Simulation summary

According to r2SCAN+rVV10, AgBi2SbO6 (P2_1/m, monoclinic) has a computed E_gap of 1.62 eV. According to r2SCANh, β-KSiH3 has a computed E_gap of 2.85 eV. At the HSE06 level, B2Te3S6 (R-3c) shows a computed E_gap of 1.14 eV. At the HSE06 level, Ba5Ti4Ge(BO3)10 (R-3c, rhombohedral) shows a computed E_gap of 4.36 eV. At the r2SCANh level, Ag(BF4)F (P4/n, tetragonal) shows a computed E_gap of 2.26 eV. At the HSE06 level, B3Se (P-3m1) shows a computed E_gap of 3.77 eV. At the HSE06 level, full-Heusler Fe2TiGe shows a computed E_gap of 1.77 eV. According to r2SCAN+rVV10, MgSn5N4 (Pmm2, orthorhombic) has a computed E_gap of 0.00 eV. According to r2SCAN, Ag3GaSiO5 (P-4, tetragonal) has a computed E_gap of 0.78 eV. According to HSE06, CsRb7Au8 (R-3m) has a computed E_gap of 2.58 eV. According to r2SCAN+rVV10, ZnMnCrTe3 (I4mm, tetragonal) has a computed E_gap of 0.00 eV. At the r2SCAN level, Be3WMo2N6 (P6_3cm, hexagonal) shows a computed E_gap of 1.14 eV. At the r2SCAN level, YFe2C2 (Fddd) shows a computed E_gap of 0.00 eV. At the r2SCAN+U+rVV10 level, Pb4Fe3InO4(BO3)4 (P-1, triclinic) shows a computed E_gap of 2.42 eV. At the r2SCAN+U+rVV10 level, MnCrF7 (C222_1, orthorhombic) shows a computed E_gap of 1.81 eV. At the HSE06 level, NaLi2B3C3 (Pnma) shows a computed E_gap of 1.83 eV.